DFT results

Within HSE06 (relaxed in HSE06), an O vacancy filled by one H in amorphous In-Al-Zn oxide, In:Al:Zn atomic ratio 3:1:2 (site-averaged, E_F at the CBM, relative to ½O₂ and ½H₂) (remark: a learned potential made the glass; not checked against measurements) is found to have a defect formation energy, q = +1 of 3.22 eV. CO-precovered Rh(211) (9.4 CO per nm²) with adsorbed CH₃O (1.07 nm² surface supercell) was studied in RPBE//rev-vdW-DF2 (remark: the same calculation in rev-vdW-DF2 missed its lab check on clean surfaces), where its formation energy E_f with respect to gaseous CH₄, H₂O and H₂ equals 2.20 eV and its weakening of adsorption relative to the clean surface (positive if weaker) equals 1.10 eV. Within hybrid DFT (HSE06), interstitial N near the interface of SiO2 on Si3N4 (1.2 Å into the amorphous SiO2 from interface 1, bonded to 1 N at charge +3, bonded to 3 Si at charge -3, Fermi level at the VBM of amorphous Si3N4, against N2 molecules) (remark: one site in one model; the defect moves or rebonds away from this site; not checked against measurements) is found to have a formation energy (q = 0) of 2.83 eV. oxygen vacancy near the HfO₂/GaN(0001) interface (1.9 Å inside the a-HfO₂ layer, measured from interface 2 with the N-face (0001̄) of GaN, site bonded to 2 Hf atoms, with the Fermi level at the GaN VBM and the O₂ molecule as the chemical-potential reference) was studied in hybrid DFT (HSE06) (remark: one site in one model; not checked against measurements), where its formation energy (q = +1) equals 2.56 eV, its formation energy (q = 0) equals 5.93 eV, its formation energy (q = -1) equals 9.39 eV and its formation energy (q = -2) equals 13.23 eV. Within HSE06 (relaxed in HSE06), (N₂)_i in a-GaZnO (Ga:Zn = 5:1) (next to a void, where at charge 0 it settles as molecular N₂, both N atoms lacking metal bonds, Fermi level at the bottom of the conduction band, N₂ gas as the reference state) (remark: a learned potential made the glass; not checked against measurements; without dispersion; one site in one model) is found to have a defect formation energy, q = 0 of 1.60 eV. CH₂CCHCC on the Al-terminated (100) surface of NiAl was studied in r2SCAN+rVV10//rev-vdW-DF2 (remark: the same calculation in rev-vdW-DF2 missed its lab check), where its formation energy referenced to gas-phase CH₄ and H₂ equals 6.44 eV. atomic H adsorbed on Si-terminated PtSi(011) (axes b < a < c) precovered with 5.1 H per nm² (1.58 nm² cell) was studied in r2SCAN+rVV10//rev-vdW-DF2 (remark: the same calculation in rev-vdW-DF2 missed its lab check on clean surfaces), where its formation energy relative to H₂(g) equals 0.00 eV and its weakening of adsorption relative to the clean surface (positive if weaker) equals 0.81 eV. Within optB88-vdW//rev-vdW-DF2, CH3CH2O adsorbed on Mo(110) precovered with 10.7 CO per nm² (1.12 nm² cell) (remark: the same calculation in rev-vdW-DF2 missed its lab check on clean surfaces) is found to have a formation energy E_f with respect to gaseous CH₄, H₂O and H₂ of 0.63 eV and a weakening of adsorption relative to the clean surface (positive if weaker) of 0.90 eV. Within hybrid DFT (HSE06), interstitial O in amorphous In-Ga-Zn oxide (In:Ga:Zn = 4:2:3) (at a site where it rests at charge 0 as a peroxide ion, with O bonded to In at 2.14 Å, In at 2.25 Å, In at 2.34 Å, and O bonded to In at 2.15 Å, Fermi level at the conduction band minimum, against ½O2) (remark: a learned potential made the glass; not checked against measurements, and a related check on crystals missed; one site in one model) is found to have a defect formation energy, q = 0 of 0.95 eV. Cl_O in amorphous In-Ga-Zn-O (In:Ga:Zn = 5:1:3) (parent site O, CN = 4: Zn 2.10 Å, In 2.10 Å, In 2.12 Å, In 2.33 Å, Fermi level: CBM, references: ½Cl₂, ½O₂) was studied in DFT (r2SCAN) (remark: a learned potential made the glass; not checked against measurements; one site in one model; includes a lasting rearrangement of the glass), where its defect formation energy, q = +1 equals 0.94 eV. Within hybrid DFT (HSE06), interstitial hydrogen in amorphous indium titanium oxide (In:Ti = 5:1) (site average, E_F at the conduction-band edge, referenced to ½H₂) (remark: a learned potential made the glass; not checked against measurements; single trapped electrons weren't searched, and may be lower in hybrids; some of its traps are shallow in r2SCAN, and may ionise in a larger cell) is found to have a defect formation energy, q = -1 of 0.42 eV. F on O's site in amorphous In-Zn oxide (In:Zn = 1:5) (mean over sites, Fermi level at the conduction band minimum, against ½F2 and ½O2) was studied in HISS (remark: a learned potential made the glass; not checked against measurements), where its defect formation energy, q = +1 equals -0.98 eV. Within RPBE//rev-vdW-DF2, P(CH₃)₂ adsorbed on Al/Cu-terminated η2-CuAl (001) (b < c < a axis convention) (remark: the same calculation in rev-vdW-DF2 missed its lab check) is found to have a formation energy E_f with respect to gaseous CH₄, PH₃ and H₂ of 0.25 eV. RuH(PF₃)₂ adsorbed on Ru/Si-terminated CsCl-type RuSi(110) precovered with 12.3 Si per nm² (0.97 nm² surface supercell) was studied in r2SCAN+rVV10//rev-vdW-DF2 (remark: the same calculation in rev-vdW-DF2 missed its lab check on clean surfaces; the surface itself rearranges), where its formation energy taking Ru(s), HF(g), PH₃(g) and H₂(g) as the reference states equals -6.38 eV and its weakening of adsorption relative to the clean surface (positive if weaker) equals -0.61 eV. near-interfacial V_O in an amorphous La₂O₃/HfO₂ bilayer, both layers amorphous (interface 1, depth 1.3 Å into a-HfO₂, CN(Hf) = 3, CN(La) = 1, Fermi energy at the a-La₂O₃ VBM, molecular O₂ as reference) was studied in DFT (r2SCAN) (remark: one site in one model; the defect moves or rebonds away from this site; a lower structure may be missing; not checked against measurements), where its formation energy (q = +2) equals 0.22 eV. the N_O substitutional defect near the Al₂O₃/Al₀.₂₅Ga₀.₇₅N(0001) interface (2.9 Å into the amorphous Al2O3 from interface 2, the N face, (000-1), of Al0.25Ga0.75N against Al2O3, at a site bonded to 3 Al, Fermi level at the VBM of Al0.25Ga0.75N, against N2 molecules and O2 molecules) was studied in DFT (r2SCAN) (remark: one site in one model; not converged with the cell's size; its depth differs with its charge; not checked against measurements), where its formation energy (q = +2) equals 4.95 eV. Within optB88-vdW//rev-vdW-DF2, CH3CO adsorbed on Al/Ru-terminated RuAl(110) (remark: the same calculation in rev-vdW-DF2 missed its lab check) is found to have a formation energy E_f with respect to gaseous CH₄, H₂O and H₂ of 1.02 eV. Within optB88-vdW//rev-vdW-DF2, cyclo[C(CH₃)CH₂CH₂CH₂CH₂]* on Sc/Si-terminated ScSi (010) (cell axes c < a < b) (remark: the same calculation in rev-vdW-DF2 missed its lab check) is found to have a formation energy referenced to gas-phase CH₄ and H₂ of 3.71 eV. SiH3SiH2 adsorbed on Co/Si-terminated CoSi(100) precovered with 3.4 CO per nm² (1.17 nm² cell) was studied in optB88-vdW//rev-vdW-DF2 (remark: the same calculation in rev-vdW-DF2 missed its lab check on clean surfaces), where its formation energy referenced to gas-phase SiH₄ and H₂ equals -2.24 eV and its weakening of adsorption relative to the clean surface (positive if weaker) equals -0.13 eV. N on O's site in amorphous Ga-Zn oxide (Ga:Zn = 1:1) (mean over sites, Fermi level at the conduction band minimum, against ½N2 and ½O2) was studied in DFT (r2SCAN) (remark: a learned potential made the glass; not checked against measurements, and a related check on crystals missed), where its defect formation energy, q = +1 equals 5.96 eV and its defect formation energy, q = -1 equals 3.64 eV. Within DFT (r2SCAN), an O vacancy near the amorphous SiO₂/β-Ga₂O₃(010) interface (1.5 Å into the amorphous SiO2 from interface 1, at a site bonded to 2 Si, Fermi level at the VBM of β-Ga2O3, against O2 molecules) (remark: one site in one model; includes a wider rearrangement of the stack; not checked against measurements) is found to have a formation energy (q = +2) of 3.40 eV and a formation energy (q = +1) of 5.40 eV. Within HISS, As at the Al site near the cation-terminated In₀.₅Ga₀.₅As(001) interface with Al₂O₃ on top (5.8 Å into the amorphous Al2O3 from interface 1, the upper cation-terminated (001) face of In0.5Ga0.5As against Al2O3, at a site bonded to 5 O, Fermi level at the VBM of In0.5Ga0.5As, against grey As and fcc Al) (remark: one site in one model; a hybrid's energy for a metal is a doubtful reference; not checked against measurements) is found to have a formation energy (q = +2) of 5.75 eV and a formation energy (q = +1) of 6.94 eV. Within HISS, O interstitial near the amorphous HfO₂/amorphous In₂O₃ interface (0.0 Å into the amorphous HfO2 from interface 1, bonded to 1 Hf + 2 O at charge +2, bonded to 2 Hf + 1 In at charge -2, Fermi level at the VBM of amorphous In2O3, against O2 molecules) (remark: one site in one model; not checked against measurements) is found to have a formation energy (q = +1) of -0.85 eV, a formation energy (q = 0) of 0.59 eV and a formation energy (q = -2) of 5.32 eV. V_Ga near the SiO₂/GaN(11̄00) interface (6.3 Å into the GaN from interface 1, at a site bonded to 4 N, Fermi level at the VBM of GaN, against α-Ga) was studied in HISS (remark: one site in one model; the defect moves or rebonds away from this site; a hybrid's energy for a metal is a doubtful reference; not checked against measurements), where its formation energy (q = +4) equals 4.55 eV, its formation energy (q = +3) equals 4.85 eV and its formation energy (q = +2) equals 6.18 eV.